hybrid DFT (HSE06) predicts that Heusler HfPd2Sn (Fm-3m) (+1.6% biaxial strain in the (001) plane, other dimensions held) has a calculated bandgap of 0.00 eV.